Relaxed structures from a DFT study of Au on Ge's site at the Lomer edge dislocation in Ge (Fd-3m)

They can include metastable forms and reference structures, such as a clean host or a free molecule. Learned potentials proposed many of the starting structures, and made any amorphous part.

The defect in the dipole's cell (AuGe559, charge -1), relaxed in r2SCAN:
560
Lattice="19.962 -20.1924 -2.0262 19.9653 20.1924 1.9898 0 0 16.0607" pbc="T T T"
Ge 20.046 -18.034 -0.018
Ge 18.166 -16.55 -0.019
Ge 22.151 -16.589 -0.021
Ge 20.49 -12.266 -0.02
Ge 24.501 -12.265 -0.024
Ge 16.587 -12.207 -0.015
Ge 12.653 -12.093 -0.013
Ge 14.657 -10.768 -0.014
Ge 18.56 -10.786 -0.017
Ge 22.499 -10.814 -0.023
Ge 26.57 -10.841 -0.026
Ge 8.647 -6.778 -0.008
Ge 12.64 -6.777 -0.012
Ge 16.521 -6.605 -0.014
Ge 20.405 -6.469 -0.021
Ge 24.442 -6.43 -0.025
Ge 28.574 -6.297 -0.028
Ge 32.673 -6.318 -0.03
Ge 10.643 -5.478 -0.01
Ge 6.783 -5.268 -0.008
Ge 14.505 -5.268 -0.012
Ge 18.356 -5.05 -0.018
Ge 22.35 -5.005 -0.022
Ge 34.825 -4.957 -0.032
Ge 26.418 -4.937 -0.026
Ge 30.64 -4.781 -0.028
Ge 9.399 -1.313 -0.01
Ge 11.891 -1.313 -0.009
Ge 5.637 -0.823 -0.004
Ge 15.65 -0.82 -0.014
Ge 1.607 -0.746 -0.002
Ge 19.683 -0.732 -0.018
Ge 27.887 -0.654 -0.028
Ge 37.498 -0.693 -0.036
Ge 23.716 -0.591 -0.031
Ge 33.393 -0.558 -0.032
Ge 25.042 2.126 1.926
Ge 19.684 -19.444 1.99
Ge 22.333 -15.154 1.987
Ge 18.352 -15.131 1.989
Ge 20.391 -13.696 1.987
Ge 24.423 -13.734 1.983
Ge 16.516 -13.579 1.993
Ge 10.639 -9.438 1.996
Ge 14.66 -9.426 1.993
Ge 18.564 -9.388 1.989
Ge 22.505 -9.357 1.983
Ge 26.575 -9.334 1.981
Ge 30.613 -9.332 1.979
Ge 8.629 -8.11 1.999
Ge 12.651 -8.11 1.996
Ge 16.585 -7.978 1.992
Ge 20.494 -7.905 1.985
Ge 24.506 -7.905 1.98
Ge 28.591 -7.819 1.979
Ge 10.645 -4.176 1.998
Ge 6.871 -3.907 2
Ge 14.419 -3.906 1.996
Ge 18.175 -3.63 1.987
Ge 22.182 -3.54 1.965
Ge 26.319 -3.466 1.978
Ge 34.961 -3.495 1.976
Ge 30.651 -3.271 2.003
Ge 8.873 -2.601 1.998
Ge 12.417 -2.601 1.998
Ge 5.194 -2.221 2.003
Ge 16.095 -2.217 1.994
Ge 20.051 -2.137 1.989
Ge 37.155 -2.112 1.972
Ge 24.128 -2.044 1.971
Ge 28.34 -1.992 1.977
Ge 32.991 -1.979 1.977
Ge 8.273 1.972 2.001
Ge 13.011 1.973 1.995
Ge 4.105 2.114 2.005
Ge 17.178 2.12 1.993
Ge 21.196 2.191 1.997
Ge 36.057 2.22 1.973
Ge 28.819 2.567 1.956
Ge 32.377 2.605 1.98
Ge 10.641 3.241 1.998
Ge 6.302 3.497 2.001
Ge 14.98 3.499 1.996
Ge 19.087 3.614 1.996
Ge 23.083 3.669 2.019
Ge 26.767 3.809 1.951
Ge 34.379 3.907 1.98
Ge 30.581 4.157 1.974
Ge 8.621 7.832 1.999
Ge 12.671 7.829 1.997
Ge 16.752 7.922 1.994
Ge 20.756 7.925 1.989
Ge 24.663 7.967 1.981
Ge 28.584 8.083 1.978
Ge 10.647 9.338 1.998
Ge 14.686 9.344 1.996
Ge 18.751 9.376 1.991
Ge 22.694 9.393 1.986
Ge 26.586 9.415 1.983
Ge 30.598 9.413 1.979
Ge 24.738 13.58 1.984
Ge 16.832 13.741 1.993
Ge 20.864 13.698 1.989
Ge 22.902 15.132 1.987
Ge 18.925 15.158 1.99
Ge 20.046 -18.034 3.997
Ge 22.151 -16.589 3.994
Ge 18.167 -16.549 3.997
Ge 20.49 -12.266 3.995
Ge 24.501 -12.265 3.99
Ge 16.587 -12.206 4
Ge 12.652 -12.095 4
Ge 14.656 -10.768 4
Ge 18.56 -10.786 3.997
Ge 22.499 -10.813 3.991
Ge 26.57 -10.841 3.988
Ge 8.647 -6.779 4.007
Ge 12.638 -6.78 4.005
Ge 16.521 -6.606 4
Ge 20.408 -6.465 3.982
Ge 24.438 -6.435 3.987
Ge 28.57 -6.302 3.988
Ge 32.676 -6.325 3.996
Ge 10.643 -5.478 4.005
Ge 6.784 -5.269 4.008
Ge 14.504 -5.27 4.004
Ge 18.357 -5.049 3.996
Ge 22.355 -5 3.979
Ge 34.823 -4.957 3.983
Ge 26.411 -4.942 3.983
Ge 30.641 -4.798 3.996
Ge 9.398 -1.312 4.006
Ge 11.891 -1.312 4.006
Ge 5.636 -0.823 4.011
Ge 15.652 -0.819 4.001
Ge 1.605 -0.746 4.013
Ge 19.692 -0.733 3.998
Ge 23.753 -0.673 4.004
Ge 37.494 -0.691 3.979
Ge 27.83 -0.564 3.966
Ge 33.388 -0.553 3.982
Ge 7.864 0.555 4.009
Ge 13.422 0.556 4.002
Ge 3.761 0.694 4.013
Ge 17.527 0.699 3.999
Ge 21.58 0.758 3.989
Ge 35.615 0.822 3.981
Ge 25.613 0.87 3.989
Ge 29.357 1.308 3.981
Ge 31.85 1.311 3.983
Ge 10.643 4.778 4.006
Ge 6.435 4.961 4.008
Ge 14.852 4.961 4.004
Ge 18.912 5.045 4.002
Ge 22.866 5.081 4.011
Ge 26.725 5.212 3.961
Ge 34.47 5.269 3.985
Ge 30.599 5.464 3.98
Ge 8.592 6.311 4.007
Ge 12.694 6.31 4.005
Ge 16.823 6.458 4.004
Ge 20.842 6.516 4.008
Ge 24.734 6.593 3.988
Ge 28.586 6.74 3.977
Ge 32.596 6.766 3.982
Ge 14.69 10.845 4.004
Ge 18.752 10.827 4
Ge 22.695 10.79 3.993
Ge 26.591 10.758 3.989
Ge 24.668 12.208 3.992
Ge 16.755 12.276 4.001
Ge 20.767 12.271 3.997
Ge 12.682 12.361 4.006
Ge 19.107 16.592 3.998
Ge 23.087 16.55 3.995
Ge 21.21 18.037 3.995
Ge 19.683 -19.443 6.005
Ge 22.333 -15.153 6.002
Ge 18.354 -15.13 6.005
Ge 20.392 -13.694 6.003
Ge 24.424 -13.733 5.998
Ge 16.517 -13.578 6.008
Ge 10.634 -9.447 6.014
Ge 14.659 -9.428 6.009
Ge 18.565 -9.385 6
Ge 22.503 -9.358 5.997
Ge 26.573 -9.336 5.996
Ge 30.611 -9.334 5.995
Ge 8.63 -8.11 6.015
Ge 12.648 -8.115 6.012
Ge 16.584 -7.978 6.007
Ge 20.496 -7.901 5.995
Ge 24.504 -7.908 5.995
Ge 28.587 -7.822 5.994
Ge 10.644 -4.176 6.013
Ge 6.87 -3.907 6.015
Ge 14.419 -3.906 6.012
Ge 18.175 -3.633 6.004
Ge 22.162 -3.588 6
Ge 26.279 -3.488 5.996
Ge 34.95 -3.493 5.991
Ge 30.614 -3.246 5.991
Ge 8.872 -2.6 6.013
Ge 12.416 -2.602 6.013
Ge 5.193 -2.221 6.018
Ge 16.096 -2.219 6.008
Ge 20.052 -2.147 6.003
Ge 24.078 -2.105 6.001
Ge 37.149 -2.11 5.987
Ge 28.247 -1.96 5.987
Ge 32.978 -1.97 5.99
Ge 8.274 1.972 6.016
Ge 13.015 1.972 6.01
Ge 4.104 2.114 6.02
Ge 17.186 2.116 6.006
Ge 21.208 2.159 6.001
Ge 25.139 2.213 6.014
Ge 36.058 2.222 5.988
Ge 28.827 2.595 5.99
Ge 32.377 2.599 5.992
Ge 10.643 3.24 6.013
Ge 6.302 3.497 6.016
Ge 14.985 3.496 6.01
Ge 19.102 3.604 6.005
Ge 23.079 3.653 6.007
Ge 26.819 3.895 5.998
Ge 34.379 3.906 5.992
Ge 30.6 4.17 5.993
Ge 8.62 7.832 6.014
Ge 12.671 7.829 6.013
Ge 16.753 7.923 6.011
Ge 20.75 7.936 6.011
Ge 24.668 7.97 5.996
Ge 28.585 8.081 5.987
Ge 10.647 9.338 6.013
Ge 14.686 9.344 6.013
Ge 18.747 9.384 6.012
Ge 22.695 9.394 6
Ge 26.59 9.418 5.998
Ge 30.598 9.412 5.99
Ge 24.738 13.579 5.999
Ge 16.831 13.743 6.009
Ge 20.864 13.698 6.005
Ge 22.903 15.132 6.002
Ge 18.924 15.158 6.006
Ge 20.046 -18.034 8.012
Ge 22.151 -16.589 8.009
Ge 18.167 -16.549 8.012
Ge 20.49 -12.264 8.011
Ge 24.5 -12.265 8.006
Ge 16.591 -12.202 8.014
Ge 12.653 -12.094 8.021
Ge 14.657 -10.767 8.018
Ge 18.565 -10.779 8.012
Ge 22.499 -10.812 8.007
Ge 26.569 -10.842 8.004
Ge 8.646 -6.779 8.024
Ge 12.637 -6.78 8.019
Ge 16.519 -6.606 8.016
Ge 20.398 -6.483 8.009
Ge 24.433 -6.444 8.006
Ge 28.564 -6.304 8.002
Ge 32.664 -6.312 8.001
Ge 10.642 -5.478 8.021
Ge 6.783 -5.269 8.023
Ge 14.502 -5.27 8.018
Ge 18.355 -5.053 8.012
Ge 22.339 -5.028 8.008
Ge 34.818 -4.954 7.999
Ge 26.406 -4.95 8.004
Ge 30.617 -4.775 8.001
Ge 9.398 -1.312 8.021
Ge 11.891 -1.312 8.021
Ge 5.636 -0.823 8.026
Ge 15.654 -0.82 8.015
Ge 1.604 -0.746 8.028
Ge 19.692 -0.741 8.013
Ge 23.739 -0.689 8.008
Ge 37.492 -0.691 7.995
Ge 27.834 -0.559 8.005
Ge 33.385 -0.553 7.998
Ge 7.864 0.555 8.024
Ge 13.423 0.555 8.017
Ge 3.76 0.694 8.027
Ge 17.531 0.697 8.014
Ge 21.577 0.753 8.009
Ge 25.611 0.83 8.009
Ge 35.614 0.823 7.996
Ge 29.359 1.314 8.003
Ge 31.852 1.314 8.002
Ge 10.644 4.777 8.02
Ge 6.435 4.961 8.024
Ge 14.855 4.959 8.017
Ge 18.92 5.036 8.013
Ge 22.884 5.066 8.011
Ge 26.744 5.259 8.006
Ge 34.471 5.268 8
Ge 30.606 5.469 8.003
Ge 8.592 6.311 8.021
Ge 12.696 6.308 8.019
Ge 16.829 6.453 8.016
Ge 20.853 6.504 8.013
Ge 24.733 6.604 8.007
Ge 28.606 6.766 8.006
Ge 32.602 6.77 8.001
Ge 14.69 10.843 8.022
Ge 18.749 10.834 8.016
Ge 22.699 10.788 8.009
Ge 26.593 10.758 8.007
Ge 24.67 12.207 8.007
Ge 16.751 12.28 8.017
Ge 20.769 12.27 8.012
Ge 12.683 12.356 8.025
Ge 19.102 16.593 8.013
Ge 23.085 16.55 8.01
Ge 21.208 18.037 8.01
Ge 19.684 -19.444 10.019
Ge 22.333 -15.153 10.017
Ge 18.353 -15.13 10.021
Ge 20.392 -13.694 10.018
Ge 24.423 -13.733 10.014
Ge 16.518 -13.575 10.021
Ge 10.639 -9.438 10.032
Ge 14.661 -9.425 10.025
Ge 18.566 -9.386 10.025
Ge 22.504 -9.359 10.017
Ge 26.574 -9.337 10.012
Ge 30.612 -9.334 10.008
Ge 8.629 -8.11 10.031
Ge 12.652 -8.11 10.028
Ge 16.586 -7.977 10.025
Ge 20.496 -7.903 10.024
Ge 24.505 -7.908 10.016
Ge 28.588 -7.823 10.011
Ge 10.644 -4.176 10.028
Ge 6.87 -3.906 10.03
Ge 14.419 -3.906 10.026
Ge 18.175 -3.634 10.02
Ge 22.161 -3.59 10.014
Ge 26.279 -3.489 10.012
Ge 34.95 -3.492 10.007
Ge 30.614 -3.246 10.012
Ge 8.872 -2.6 10.029
Ge 12.416 -2.602 10.028
Ge 5.192 -2.221 10.034
Ge 16.096 -2.219 10.023
Ge 20.052 -2.148 10.021
Ge 24.077 -2.106 10.012
Ge 37.149 -2.111 10.002
Ge 28.248 -1.961 10.022
Ge 32.978 -1.97 10.007
Ge 8.273 1.972 10.031
Ge 13.015 1.972 10.025
Ge 4.104 2.114 10.035
Ge 17.186 2.116 10.021
Ge 21.208 2.158 10.019
Ge 25.14 2.212 10.005
Ge 36.058 2.222 10.004
Ge 28.828 2.594 10.016
Ge 32.377 2.599 10.012
Ge 10.643 3.24 10.028
Ge 6.302 3.497 10.031
Ge 14.985 3.496 10.025
Ge 19.101 3.604 10.022
Ge 23.079 3.652 10.017
Ge 26.82 3.894 10.015
Ge 34.379 3.906 10.008
Ge 30.6 4.17 10.013
Ge 8.62 7.831 10.029
Ge 12.671 7.828 10.026
Ge 16.755 7.919 10.022
Ge 20.752 7.934 10.015
Ge 24.669 7.97 10.019
Ge 28.584 8.079 10.025
Ge 10.646 9.336 10.027
Ge 14.689 9.338 10.024
Ge 18.748 9.381 10.019
Ge 22.696 9.393 10.018
Ge 26.591 9.418 10.016
Ge 30.598 9.411 10.019
Ge 24.737 13.58 10.015
Ge 16.827 13.744 10.025
Ge 20.862 13.699 10.02
Ge 22.901 15.132 10.017
Ge 18.922 15.158 10.02
Ge 20.046 -18.034 12.027
Ge 18.166 -16.55 12.027
Ge 22.151 -16.589 12.024
Ge 20.49 -12.266 12.027
Ge 24.501 -12.265 12.022
Ge 16.588 -12.207 12.031
Ge 12.653 -12.093 12.035
Ge 14.657 -10.767 12.032
Ge 18.561 -10.786 12.03
Ge 22.5 -10.813 12.024
Ge 26.57 -10.841 12.021
Ge 8.647 -6.778 12.039
Ge 12.641 -6.776 12.035
Ge 16.522 -6.605 12.033
Ge 20.407 -6.468 12.034
Ge 24.438 -6.437 12.024
Ge 28.57 -6.303 12.017
Ge 32.677 -6.327 12.005
Ge 10.643 -5.478 12.036
Ge 6.784 -5.268 12.038
Ge 14.505 -5.267 12.034
Ge 18.357 -5.049 12.03
Ge 22.353 -5.004 12.034
Ge 34.824 -4.958 12.012
Ge 26.411 -4.944 12.025
Ge 30.641 -4.8 12.006
Ge 9.398 -1.312 12.036
Ge 11.891 -1.312 12.036
Ge 5.636 -0.823 12.041
Ge 15.652 -0.819 12.03
Ge 1.605 -0.746 12.043
Ge 19.691 -0.734 12.026
Ge 23.75 -0.677 12.009
Ge 37.494 -0.691 12.01
Ge 27.833 -0.566 12.044
Ge 33.388 -0.553 12.014
Ge 7.864 0.555 12.039
Ge 13.422 0.556 12.033
Ge 3.761 0.694 12.043
Ge 17.527 0.699 12.029
Ge 21.579 0.758 12.031
Ge 35.616 0.822 12.011
Ge 25.613 0.864 12.029
Ge 29.358 1.307 12.024
Ge 31.851 1.312 12.021
Ge 10.643 4.777 12.035
Ge 6.434 4.961 12.039
Ge 14.851 4.96 12.031
Ge 18.912 5.044 12.025
Ge 22.869 5.078 12.014
Ge 34.473 5.271 12.013
Ge 30.6 5.463 12.026
Ge 8.591 6.311 12.037
Ge 12.694 6.309 12.034
Ge 16.823 6.456 12.03
Ge 20.843 6.512 12.018
Ge 24.735 6.593 12.028
Ge 28.587 6.737 12.036
Ge 32.597 6.766 12.019
Ge 14.691 10.841 12.029
Ge 18.753 10.826 12.029
Ge 22.696 10.79 12.025
Ge 26.591 10.758 12.024
Ge 24.668 12.208 12.023
Ge 16.754 12.275 12.03
Ge 20.767 12.27 12.026
Ge 12.684 12.355 12.028
Ge 19.103 16.593 12.029
Ge 23.084 16.55 12.026
Ge 21.207 18.037 12.025
Ge 26.725 5.209 12.053
Ge 19.686 -19.444 14.035
Ge 22.333 -15.154 14.032
Ge 18.353 -15.131 14.035
Ge 20.392 -13.696 14.033
Ge 24.423 -13.734 14.029
Ge 16.515 -13.58 14.038
Ge 10.638 -9.439 14.044
Ge 14.661 -9.426 14.04
Ge 18.565 -9.388 14.037
Ge 22.505 -9.358 14.032
Ge 26.575 -9.334 14.028
Ge 30.613 -9.333 14.024
Ge 8.628 -8.11 14.046
Ge 12.651 -8.11 14.042
Ge 16.586 -7.978 14.039
Ge 20.494 -7.905 14.036
Ge 24.506 -7.906 14.032
Ge 28.591 -7.82 14.027
Ge 10.645 -4.176 14.044
Ge 6.871 -3.906 14.046
Ge 14.421 -3.904 14.042
Ge 18.176 -3.63 14.037
Ge 22.179 -3.547 14.047
Ge 26.32 -3.469 14.028
Ge 34.961 -3.494 14.02
Ge 30.652 -3.274 14.001
Ge 8.873 -2.601 14.043
Ge 12.417 -2.601 14.043
Ge 5.194 -2.221 14.049
Ge 16.096 -2.216 14.039
Ge 20.052 -2.138 14.037
Ge 24.123 -2.053 14.04
Ge 37.155 -2.113 14.017
Ge 28.342 -1.997 14.033
Ge 32.992 -1.978 14.019
Ge 8.273 1.972 14.047
Ge 13.011 1.973 14.04
Ge 17.175 2.12 14.035
Ge 21.193 2.19 14.023
Ge 36.057 2.221 14.02
Ge 28.821 2.566 14.05
Ge 32.378 2.606 14.025
Ge 10.64 3.241 14.043
Ge 6.301 3.497 14.046
Ge 14.978 3.499 14.039
Ge 19.085 3.614 14.033
Ge 23.081 3.665 14.008
Ge 34.381 3.908 14.019
Ge 30.583 4.157 14.032
Ge 8.62 7.831 14.044
Ge 12.671 7.828 14.041
Ge 16.752 7.921 14.038
Ge 20.756 7.925 14.034
Ge 24.663 7.967 14.034
Ge 28.585 8.083 14.033
Ge 10.647 9.337 14.043
Ge 14.686 9.343 14.04
Ge 18.751 9.375 14.037
Ge 22.694 9.393 14.031
Ge 26.586 9.415 14.031
Ge 30.598 9.413 14.028
Ge 24.738 13.58 14.03
Ge 16.832 13.741 14.038
Ge 20.863 13.698 14.035
Ge 22.902 15.132 14.033
Ge 18.924 15.157 14.035
Ge 4.104 2.114 14.05
Ge 25.041 2.12 14.09
Ge 26.768 3.805 14.065
Ge 13.42 0.557 16.047
Ge 17.521 0.706 16.044
Au 25.819 0.717 16.041
Ge 21.548 0.798 16.04
Ge 35.619 0.818 16.026
Ge 29.383 1.248 16.033
Ge 31.872 1.315 16.032
Ge 14.851 4.961 16.048
Ge 18.911 5.042 16.044
Ge 22.878 5.051 16.042
Ge 26.726 5.222 16.037
Ge 34.47 5.266 16.03
Ge 30.601 5.466 16.033
Ge 12.694 6.31 16.049
Ge 16.823 6.457 16.047
Ge 20.854 6.498 16.042
Ge 24.726 6.59 16.037
Ge 28.589 6.742 16.036
Ge 32.598 6.766 16.031
Ge 14.689 10.845 16.047
Ge 18.753 10.826 16.045
Ge 22.695 10.788 16.039
Ge 26.591 10.759 16.037
Ge 24.667 12.208 16.037
Ge 16.755 12.275 16.046
Ge 20.768 12.27 16.042
Ge 12.681 12.36 16.048
Ge 19.107 16.592 16.044
Ge 23.086 16.55 16.041
Ge 21.21 18.037 16.04
Ge 7.865 0.555 16.054
Ge 3.762 0.695 16.058
Ge 10.643 4.778 16.05
Ge 6.434 4.961 16.054
Ge 8.592 6.311 16.052
